PET-OMat-S (machine-learned potential) predicts that Ga8AsN7 (space group Fm-3m) (remark: doubtful: the cell and its end members may not have kept one structure) has a ΔE_mix vs. Fm-3m GaN and Fm-3m GaAs of 256.2 meV/atom.
hybrid DFT (HSE06) gives Ga4As3N (space group Pm-3m) (remark: doubtful: it includes the strain energy of another functional's geometry) a ΔE_mix vs. Fm-3m GaN and Fm-3m GaAs of 397.1 meV/atom.